Simulation summary

## amorphous In-Zn-O with In:Zn = 1:2, O atom (bonded to 1 In and 3 Zn at 1.94 to 2.36 Å), no defects, quench #5
r2SCAN with semicore states results
remark: such values missed their lab check; a learned potential made the glass
¹⁷O quadrupolar coupling constant C_Q: 1.67 MHz

## amorphous Ga-Zn-O with Ga:Zn = 2:1, O atom (bonded to 1 Ga and 2 Zn at 1.90 to 1.91 Å), no defects, quench #6
LAK on r2SCAN geometries results
remark: such values missed their lab check; a learned potential made the glass
¹⁷O quadrupolar coupling constant C_Q: 5.26 MHz

## In-Ga-Zn oxide (amorphous, 4:1:1 metal atomic ratio), O atom (bonded to 3 In; to 4 In without the defect; 2.91 Å from the defect) at interstitial H (charge -1; as H on metal; nearest metals In at 1.9 Å, In at 2.0 Å, In at 2.7 Å, In at 2.9 Å and In at 3.5 Å)
LAK on r2SCAN geometries results
remark: such values missed their lab check; a learned potential made the glass; usually not the lowest form at this charge
¹⁷O quadrupolar coupling constant C_Q: 4.03 MHz

## In-Ga-Zn oxide (amorphous, 1:2:1 metal atomic ratio), O atom (bonded to 1 In, 2 Ga and 1 Zn; 3.56 Å from the defect) at interstitial H (charge +1; as a hydroxyl; nearest metals Ga at 2.4 Å, Ga at 2.5 Å, In at 2.6 Å, Ga at 2.7 Å and In at 3.0 Å)
r2SCAN results
remark: such values missed their lab check; a learned potential made the glass
¹⁷O quadrupolar coupling constant C_Q: 1.69 MHz
electric-field-gradient (EFG) asymmetry η: 0.48

## amorphous In-Ga-Zn oxide (In:Ga:Zn = 5:1:6), O atom (bonded to 4 In at 2.09 to 2.37 Å), defect-free, quenched sample 7
LAK on r2SCAN geometries results
remark: such values missed their lab check; a learned potential made the glass
¹⁷O quadrupolar coupling constant C_Q: 2.81 MHz

## amorphous In-Ga-O with In:Ga = 2:1, O atom (bonded to 3 In and 1 Ga; 3.10 Å from the defect) at interstitial H (charge -1; as a hydroxyl; nearest metals Ga at 2.4 Å, In at 2.5 Å, In at 2.7 Å, In at 2.9 Å and In at 3.0 Å)
HSE06 on r2SCAN geometries results
remark: such values missed their lab check; a learned potential made the glass; the structure isn't a minimum in HSE06; it may ionize in a larger cell; metals trap two of the electrons, and in HSE06 such forms are almost never as stable as charge +1
¹⁷O quadrupolar coupling constant C_Q: 1.92 MHz

## In-Ga-Zn oxide (amorphous, 3:2:1 metal atomic ratio), O atom (bonded to 2 In and 1 Ga; 3.86 Å from the defect) at interstitial H (charge -1; as H on metal; nearest metals Zn at 1.7 Å, In at 2.0 Å, Ga at 3.0 Å, In at 3.3 Å and Zn at 3.4 Å)
HSE06 on r2SCAN geometries results
remark: such values missed their lab check; a learned potential made the glass; usually not the lowest form at this charge; includes a lasting rearrangement of the glass
¹⁷O quadrupolar coupling constant C_Q: 4.98 MHz

## In-Ga-Zn oxide (amorphous, 1:3:6 metal atomic ratio), O atom (bonded to 2 Ga and 1 Zn; 2.85 Å from the defect) at interstitial H (charge -1; as a hydroxyl; nearest metals Zn at 2.4 Å, Ga at 2.4 Å, Zn at 2.5 Å, Zn at 2.6 Å and Ga at 2.6 Å)
r2SCAN results
remark: such values missed their lab check; a learned potential made the glass; metals trap two of the electrons, and in HSE06 such forms are almost never as stable as charge +1; includes a lasting rearrangement of the glass; the sign means little, as η is near 1
¹⁷O quadrupolar coupling constant C_Q: -4.37 MHz
electric-field-gradient (EFG) asymmetry η: 1

## amorphous In-Ga-O with In:Ga = 1:2, O atom (bonded to 1 In and 2 Ga at 1.82 to 2.18 Å), no defects, quench #4
LAK on r2SCAN geometries results
remark: such values missed their lab check; a learned potential made the glass
¹⁷O quadrupolar coupling constant C_Q: 4.82 MHz

## In-Ga-Zn oxide (amorphous, 1:4:1 metal atomic ratio), O atom (bonded to 3 Ga at 1.82 to 1.97 Å), no defects, quench #6
LAK on r2SCAN geometries results
remark: such values missed their lab check; a learned potential made the glass
¹⁷O quadrupolar coupling constant C_Q: 5.05 MHz

## In-Ga-Zn oxide (amorphous, 2:3:1 metal atomic ratio), O atom (bonded to 2 In and 1 Ga at 1.80 to 2.21 Å), no defects, quench #6
LAK on r2SCAN geometries results
remark: such values missed their lab check; a learned potential made the glass
¹⁷O quadrupolar coupling constant C_Q: 4.65 MHz

## amorphous In-Zn oxide (In:Zn = 5:1), O atom (bonded to 2 In and 1 Zn; 2.73 Å from the defect) at interstitial H (charge +1; as a hydroxyl; nearest metals Zn at 2.5 Å, In at 2.6 Å, In at 2.6 Å, In at 3.0 Å and Zn at 3.2 Å)
LAK on r2SCAN geometries results
remark: such values missed their lab check; a learned potential made the glass
¹⁷O quadrupolar coupling constant C_Q: 4.57 MHz

## amorphous In-Ga oxide (In:Ga = 1:5), O atom (bonded to 3 Ga; to 2 Ga without the defect; 3.54 Å from the defect) at an O vacancy holding one H (charge +1; as H on metal; the missing O was bonded to 3 Ga; nearest metals Ga at 1.9 Å, Ga at 2.1 Å, Ga at 2.4 Å, Ga at 3.4 Å and Ga at 3.6 Å)
HSE06 on r2SCAN geometries results
remark: such values missed their lab check; a learned potential made the glass; includes a lasting rearrangement of the glass; the sign means little, as η is near 1
¹⁷O quadrupolar coupling constant C_Q: -6.17 MHz

## amorphous Ga-Zn oxide (Ga:Zn = 1:2), O atom (bonded to 1 Ga and 2 Zn at 1.82 to 1.96 Å) (the lower in coupling of 2 such), defect-free, quenched sample 5
LAK on r2SCAN geometries results
remark: such values missed their lab check; a learned potential made the glass
¹⁷O quadrupolar coupling constant C_Q: 4.35 MHz

## In-Ga-Zn oxide (amorphous, 2:1:3 metal atomic ratio), O atom (bonded to 1 In and 3 Zn; to 1 In and 2 Zn without the defect; 2.96 Å from the defect) at interstitial H (charge -1; as a hydroxyl; nearest metals Zn at 2.3 Å, Zn at 2.3 Å, Zn at 2.5 Å, Zn at 2.6 Å and Zn at 2.8 Å)
r2SCAN results
remark: such values missed their lab check; a learned potential made the glass; metals trap two of the electrons, and in HSE06 such forms are almost never as stable as charge +1; includes a lasting rearrangement of the glass
¹⁷O quadrupolar coupling constant C_Q: 2.41 MHz
electric-field-gradient (EFG) asymmetry η: 0.83

## amorphous Ga-Zn oxide (Ga:Zn = 5:1), O atom (bonded to 3 Ga; 3.97 Å from the defect) at interstitial H (charge +1; as a hydroxyl; nearest metals Ga at 2.4 Å, Ga at 2.5 Å, Ga at 2.7 Å, Ga at 3.1 Å and Ga at 3.4 Å)
HSE06 on r2SCAN geometries results
remark: such values missed their lab check; a learned potential made the glass; includes a lasting rearrangement of the glass
¹⁷O quadrupolar coupling constant C_Q: 4.73 MHz